Formula, System, Functional, Remark, BE(Ni 2p3/2) relative to the Fermi edge with single-line experimental calibration [eV]
"clean NiSi(010) (Pnma setting, b the shortest axis)", "surface Ni atom (bonded to 4 Si, and to Cl of the adsorbate; 0.1 Å above the adsorbate-free surface's top heavy atom) beside intact adsorbed SiCl2, coverage = 0.89/nm2", PBEsol ΔSCF on r2SCAN+rVV10 geometries, "its lab check passed, but had no case like this; the thin slab distorts; the surface is metastable, as it has a lower form; its calibration, in a metal, may not carry over; at best metastable, as a reacted form is lower", 852.79